With HSE06, we obtain for NaCa3ScS5 (Cm) a calculated electronic band gap of 3.0 eV.